Formula	Symmetry	Case	Theory	Surface energy σ [J m⁻²]
(110)-oriented cubic LiZn surface	#221	6.4 Å thick	DFT-PBEsol	0.82